Formula & System & Theory & Remark & Result \\
\hline
amorphous In-Ga-Zn oxide (In:Ga:Zn = 1:3:2) & Ga atom (bonded to 4 O at 1.82 to 1.85 Å), defect-free, quenched sample 5 & r²SCAN with semicore states & such values missed their lab check; a learned potential made the glass & ⁷¹Ga NMR quadrupolar coupling parameter C_Q -7.2 MHz \\
amorphous Ga2O3 & Ga atom (bonded to 5 O; 3.90 Å from the defect) at an O vacancy holding one H (charge -1; as H on metal; the missing O was bonded to 3 Ga; nearest metals Ga at 1.7 Å, Ga at 1.8 Å, Ga at 2.5 Å, Ga at 3.0 Å and Ga at 3.7 Å) & DFT-r2SCAN & such values missed their lab check; a learned potential made the glass; metals trap two of the electrons, and in HSE06 such forms are almost never as stable as charge +1 & ⁷¹Ga NMR quadrupolar coupling parameter C_Q -11.3 MHz; EFG asymmetry parameter η 0.62 \\